r2SCANh run on MoTaBa2O6 (Fm-3m, #225) finished: net magnetic moment μ = 0.00 Bohr magnetons per atom